harmonic transition-state theory on RPBE//rev-vdW-DF2 run on bond-breaking step HCOOH* → HCOO* + hydrogen adatom on rhodium (211) with a preadsorbed CH₂CHCH₂ density of 2.8 nm⁻², 1.07 nm² surface supercell finished: log10 of the reverse rate constant in s⁻¹ at 300 °C, per site at unit coverages = 6.4